We ran GGA-PBEsol on InSbPAs [#25] (remark: doubtful) and found that its DOS within ~0.2 eV of EF is 0.262 states/eV per atom and its ⟨vF⟩ is 5.895 10⁵ m/s.
When AlB2 [P6/mmm] (+1.5% biaxial strain in the (10-10) plane) is calculated with WC, the DOS within ~0.2 eV of EF is 0.130 states/eV per atom, the strain energy Es is 5.505 meV/atom and the mean in-plane stress (negative in compression) is 6.467 GPa.
When Nb2TiVSi4 [#25] (+1.2% uniaxial strain along [100]) is calculated with r²SCAN, the DOS within ~0.2 eV of EF is 0.453 states/eV per atom.
We ran GGA-PBE on Mn3Fe4Co [#12] (+2% uniaxial strain along [100]) and found that its DOS within ~0.2 eV of EF is 0.978 states/eV per atom, its degree of spin polarisation around EF is 48.46 % and its maximum site-projected spin moment is 2.367 Bohr magnetons.
We ran revTPSS on ordered Sn0.125Ge0.25Si0.625 [#156] (-1.6% biaxial strain in the (0001) plane) and found that its DOS within ~0.2 eV of EF is 0.147 states/eV per atom, its strain energy Es is 10.89 meV/atom and its mean in-plane stress (negative in compression) is -3.033 GPa.
When Sc2Sb2SeSTe4 [Imm2] (on the lattice of Ga2Sb2SeSTe4) is calculated with GGA-PBE (remark: doubtful), the DOS within ~0.2 eV of EF is 0.453 states/eV per atom.
We ran RPBE on NaAu2Ag2P4 [P-3m1] and found that its DOS within ~0.2 eV of EF is 0.399 states/eV per atom.
We ran GGA-PBE on Ti2RuFeO6 [#146] (remark: doubtful) and found that its DOS within ~0.2 eV of EF is 0.444 states/eV per atom.
We ran GGA-PBEsol on Cr2ZrCN2 [#107] (-1.2% biaxial strain in the (001) plane) and found that its DOS within ~0.2 eV of EF is 0.497 states/eV per atom, its degree of spin polarisation around EF is 19.91 %, its maximum site-projected spin moment is 2.003 Bohr magnetons, its strain energy Es is 5.794 meV/atom and its mean in-plane stress (negative in compression) is -8.114 GPa.
When Co2Ni2PbGe [#156] is calculated with GGA-PBE, the DOS within ~0.2 eV of EF is 0.912 states/eV per atom.
We ran WC on HfIr2NiSi4 [#6] and found that its DOS within ~0.2 eV of EF is 0.485 states/eV per atom.
When WPI [P-6m2] is calculated with r²SCAN+rVV10, the DOS within ~0.2 eV of EF is 0.653 states/eV per atom.
When YSnPI2 [#187] (at 6 GPa) is calculated with r²SCAN+rVV10 (remark: doubtful), the DOS within ~0.2 eV of EF is 0.102 states/eV per atom.
When MoReSe4 [#187] (at 6 GPa) is calculated with PBE+rVV10L, the DOS within ~0.2 eV of EF is 0.464 states/eV per atom.
We ran SCAN on La2IrCuSb4 [#115] and found that its DOS within ~0.2 eV of EF is 0.611 states/eV per atom.
We ran RPBE on rock-salt NbC (at 3 GPa) and found that its DOS within ~0.2 eV of EF is 0.372 states/eV per atom and its ⟨vF⟩ is 8.007 10⁵ m/s.
When a free-standing 2D crystal of TaWTe4 is calculated with DFT-LDA, the DOS within ~0.2 eV of EF is 0.673 states/eV per atom.
We ran GGA-PBE on ordered Ba0.5Ca0.5VO3 [#187] (remark: doubtful) and found that its DOS within ~0.2 eV of EF is 0.473 states/eV per atom and its degree of spin polarisation around EF is 78.15 %.
We ran MS2 on NbN [#225] and found that its DOS within ~0.2 eV of EF is 0.413 states/eV per atom and its ⟨vF⟩ is 9.226 10⁵ m/s.
We ran GGA-PBEsol on hexagonal close-packed Nb and found that its DOS within ~0.2 eV of EF is 1.394 states/eV per atom and its ⟨vF⟩ is 4.877 10⁵ m/s.
We ran GGA-PBEsol on NiCu3Al4 [#123] (-0.75% biaxial strain in the (110) plane) and found that its DOS within ~0.2 eV of EF is 0.222 states/eV per atom, its strain energy Es is 1.403 meV/atom and its mean in-plane stress (negative in compression) is -2.135 GPa.
We ran DFT-LDA on Ge2YGaTe5 [#160] and found that its DOS within ~0.2 eV of EF is 0.359 states/eV per atom.
We ran r²SCAN+rVV10 on PtReSe4 [#156] (at 4.5 GPa) and found that its DOS within ~0.2 eV of EF is 0.532 states/eV per atom, its degree of spin polarisation around EF is 60.68 % and its maximum site-projected spin moment is 1.022 Bohr magnetons.
We ran r²SCAN+D4 on As2P5I3 [#8] (at 8 GPa) and found that its DOS within ~0.2 eV of EF is 0.321 states/eV per atom.